inward diffusion of O at hexagonal MoSi2(10-11) terminated by Si, the most weakly bound atom of an adsorbed layer of 5.6 O atoms/nm² (4 per cell), with the others left on the surface, from its most stable site up to 2.15 Å deep to that 2.15 to 4.3 Å deep by BEEF-vdW on rescaled rev-vdW-DF2 geometries (remark: not checked against measurements; not the effective barrier, as the route passes a lower minimum that would trap the atom) → ETS − EIS without zero-point energy 1.68 eV
Pt in hcp Ru at the symmetric tilt grain boundary with boundary plane (10-11) and rotation axis [1-210], most stable site, one solute atom per 0.66 nm² by r2SCAN → nearest Ru neighbour distance from the Pt solute 2.64 Å, Bader charge of solute Pt -0.58 e, Pt solute Voronoi volume 14.1 Å^3
reaction ZrCp2Cl2* + H* → ZrCpCl2* + CpH* on Si-terminated ZrSi2(021) (axes c < a < b) by harmonic transition-state theory on optB88-vdW//rev-vdW-DF2 (remark: the same calculation in rev-vdW-DF2 missed its lab check on barriers; the barrier may be far too high, as the path may not begin at the reactant's lowest pose; DFT didn't follow the whole path) → common logarithm of the rate constant of the forward reaction in s⁻¹ per site, at 200 °C and unit coverages -2.5, common logarithm of the rate constant of the forward reaction in s⁻¹ per site, at 300 °C and unit coverages 0.3, common logarithm of the rate constant of the forward reaction in s⁻¹ per site, at 400 °C and unit coverages 2.2, log₁₀(k_−1/s⁻¹), reverse step, per site with θ = 1 for each reacting adsorbate, T = 300 °C -4.8
4H-CSi, titanium–nitrogen complex (Ti_Si–N_i), 4H polytype, charge +2, spin 1/2, on the quasi-cubic site of Si, about Cs symmetry, nucleus: Si with 1 N at 1.83 Å and 3 C at 1.83 to 1.88 Å, 1.83 Å from the atom with the most spin by HSE06 → spin density integrated over the atom's Voronoi cell -0.001 electrons, l = 0 projected spin population in the atom's PAW sphere -0.001 electrons, Np↑ − Np↓ in the atom's PAW sphere -0.004 electrons, d-orbital spin population in the atom's PAW sphere 0.004 electrons
H-atom loss on electron ionization of gaseous SeH(NiPr2) (products: Se(NiPr2)⁺ + H + 2 e⁻) by B2GP-PLYP-D3(BJ)//ωB97X-D3(BJ) (remark: not checked against measurements) → thermochemical threshold Eth(0 K) 9.68 eV
hydroxylated α-Al2O3(0001) surface with 15.3 bridging OH groups per nm², band of the Al-O stretch of OH bonded to two Al (one mode per cell) at the reacting site after the step O-H* + SiMe2(NMe2)2 → O-SiMe2(NMe2)* + HNMe2, 1.4 nm² cell by rev-vdW-DF2 (remark: not checked against measurements; the product may have lower forms; less sure, as it couples to atoms that were held) → per-cell infrared absorption intensity for light polarized normal to the surface 24 km/mol
amorphous multicomponent oxide with In, Ga and Zn cations in a mole ratio of 5:1:6, O atom (bonded to 1 In and 3 Zn at 1.97 to 2.10 Å), defect-free, quenched sample 5 by r2SCAN with semicore states (remark: such values missed their lab check; a learned potential made the glass) → ¹⁷O QCC (C_Q) -2.88 MHz
GaN, lithium–phosphorus complex (Li_Ga–P_N), charge -2, C3v symmetry, local vibrational mode: the 2nd highest of 7, mostly of atoms other than the defect's Li, 2-fold degenerate by r2SCAN (remark: may lie within the host's longitudinal optical band) → KE(N)/KE(mode) for N at 1.99 Å from defect Li (maximum over 3 such atoms) 0.25, fraction of the mode's kinetic energy on an N atom 1.99 Å from the defect's Li (2nd largest fraction among 3 such atoms) 0.23, proportion of the vibrational mode's kinetic energy carried by an N neighbour 1.99 Å away from the Li of the defect (3rd greatest share of 3 such neighbours) 0.21
(Y, W) co-doped monoclinic HfO2 (P21/c) with 6.25% Y and 3.12% W on the cation sites, stress-free, one quasi-random Hf29Y2WO64 cell by LDA (remark: not checked against measurements) → energy difference from the polar Pca2_1 phase, E − E(Pca2_1) -41.1 meV per formula unit
the first transition state in the aqueous cleavage of the In-P bond of InCl2(H2O)-PH2 (a cluster model of InP) by HF, 3 further explicit waters, etchant at 1 mol/L, a path on which the metal first binds the new group; at this point: H transfer by B3LYP-D4/C-PCM → indium–phosphorus separation along the bond to the leaving group 2.583 Å, imaginary frequency (absolute value) 678 1/cm
InN:Te (P6_3mc, N_Te = 4.5×10²⁰ cm⁻³, substitutional on 1.39% of the N sublattice), periodic array of neutral dopants, at the undoped r2SCAN lattice, no spin-orbit coupling by TASK on r2SCAN geometries (remark: not checked against measurements) → zone-folding-corrected Fermi velocity ratio vF(doped)/vF(undoped band) 1, Bloch spectral weight of the unfolded band at the Fermi level EF 97 %, Te contribution to the band at the Fermi level 0.7 %, fraction of the band on the replaced host atom prior to doping, at the Fermi surface 0.9 %
aqueous cleavage of the Si-O bond of Si(OH)2-O in the ring Si(OH)2O(SiH2O)2 (a cluster model of strained SiO2) by F⁻ with NH4⁺, 3 further explicit waters, etchant at 1 mol/L, its parts already together, associative path by ωB97M-V/C-PCM//B3LYP-D4 (remark: this method missed its lab check; the change with temperature is unreliable) → log₁₀(k_TST/s⁻¹) per bond (80 °C, [preassociated etchant] = 1 M) 5.1